Calculated properties

| Formula | Symmetry | Case | Theory | Calculated E$_{gap}$ [eV] |
|---|---|---|---|---|
| In6WO12 | R-3 | - | GGA-PBEsol | 2.11 |
| GeSi3C3Sn | Cm | +3% uniaxial strain along [100] | B3LYP | 1.34 |